DFT results

Q: What does an index that was given by hand give for Sr5Si2P (No. 140) (gap: HSE06, wavelength: 193, period: 100, width: 30, height: 150) (remark: with an index that was given by hand)?
A: The polarization extinction ratio (PER) of the wire grid at 193 nm is 2.0 dB, the wire-grid transmittance T at λ = 193 nm is 16 %, the n (film, λ = 193 nm) is 0.72 and the film k at 193 nm is 1.31.